First-principles data

Task: estimate the MACE-MPA-0 (machine-learned potential) result for monoclinic InGaSb₂N₄ in #6 (remark: without LO-TO splitting).
Answer: maximum zone-center phonon frequency (no LO-TO splitting) 599 cm-1

Q: What does GGA-PBEsol give for rhombohedral ordered AlP₀.₅As₀.₅ in #160 ((0001) in-plane biaxial strain of +3%, no out-of-plane cell relaxation) (remark: without LO-TO splitting)?
A: The maximum zone-center phonon frequency (no LO-TO splitting) is 396 cm-1.

Task: estimate the GGA-PBEsol result for tetragonal Hf₂ZrTiO₈ in #121 (remark: without LO-TO splitting).
Answer: maximum zone-center phonon frequency (no LO-TO splitting) 732 cm-1

Task: estimate the PET-OMAD-S (machine-learned potential) result for cubic In₂O in #224 (remark: without LO-TO splitting).
Answer: maximum zone-center phonon frequency (no LO-TO splitting) 326 cm-1

Task: estimate the MACE-MPA-0 (machine-learned potential) result for cubic Sr₂HfPbO₆ in #225 (remark: without LO-TO splitting).
Answer: maximum zone-center phonon frequency (no LO-TO splitting) 775 cm-1

Q: What does PBE+D3(BJ) give for hexagonal TaWS₄ in #187 (remark: without LO-TO splitting)?
A: The maximum zone-center phonon frequency (no LO-TO splitting) is 417 cm-1.

Q: What does PET-OMat-S+D3(BJ) (machine-learned potential) give for trigonal ordered AlSe₀.₇₅S₀.₂₅ in #156 (remark: without LO-TO splitting)?
A: The maximum zone-center phonon frequency (no LO-TO splitting) is 463 cm-1.

Q: What does SevenNet-l3i5+D3(BJ) (machine-learned potential) give for monoclinic NaLiAl₂O₄ in #12 (shear strain of +2.4% between the [001] and [010] directions) (remark: without LO-TO splitting)?
A: The maximum zone-center phonon frequency (no LO-TO splitting) is 688 cm-1.

Task: estimate the GGA-PBEsol result for monoclinic SnGeSi₂O₈ in #10 (remark: without LO-TO splitting).
Answer: maximum zone-center phonon frequency (no LO-TO splitting) 898 cm-1

Task: estimate the MACE-MPA-0 (machine-learned potential) result for La2Au4AgIn in R-3m (remark: doubtful: it relaxed to a cell whose proportions differ from the given one's by over 8%; without LO-TO splitting).
Answer: maximum zone-center phonon frequency (no LO-TO splitting) 102 cm-1

Q: What does LDA give for tetragonal YScN₂ in #141 (remark: without LO-TO splitting)?
A: The maximum zone-center phonon frequency (no LO-TO splitting) is 493 cm-1.

Task: estimate the EAM (force field) result for orthorhombic TaW in #65 (uniaxial strain ∥ [010]: -4.5%, transverse dimensions constant) (remark: without LO-TO splitting).
Answer: maximum zone-center phonon frequency (no LO-TO splitting) 204 cm-1